First-principles data

rock-salt HfC in Fm-3m, cubic, r²SCAN geometry; PBEsol + Boltzmann transport with a constant mean free path (remark: the same calculation in r2SCAN missed its lab check; the mean Hall coefficient's sign depends on the scattering that is assumed); ordinary weak-field Hall coefficient at 295 K (negative if electron-like): -5.35 ×10⁻¹⁰ m³/C
the gas-phase dissociative electron attachment e⁻ + AlMe3(thf) → AlMe3⁻ + THF, thf: tetrahydrofuran; PBE0-D3(BJ)//ωB97X-D3(BJ) (remark: not checked against measurements); thermochemical threshold energy at 0 K: 0.92 eV
4H-SiC in P63mc, O on C's site next to interstitial F, 4H polytype, charge 0, spin 1/2, on the quasi-cubic site of C, about Cs symmetry, nucleus: F with 2 Si at 1.67 to 1.98 Å, part of the defect, 1.98 Å from the atom with the most spin; HSE06 hybrid DFT; net spin on the atom (in its Voronoi cell): 0.021 electrons; net s spin on the atom (in its PAW sphere): 0.005 electrons; net p spin on the atom (in its PAW sphere): 0.002 electrons
OH⁻-mediated Si–N bond breaking in the Si(NH2)(OH)2-N(SiH3)2 cluster model of silicon nitride in water, 1 M etchant, 3 more waters treated explicitly, associative channel; ωB97M-V/SMD//B3LYP-D4 (remark: this method missed its lab check; in ωB97M-V/SMD it lies below a neighboring minimum, so is no barrier from that side); Gibbs energy of the third transition state relative to the separated reactants (H transfer, 25 °C): 18.8 kJ/mol